crystal	space group	method	bulk modulus B [GPa]
In2SeS	R3m, no. 160	r2SCAN+rVV10	30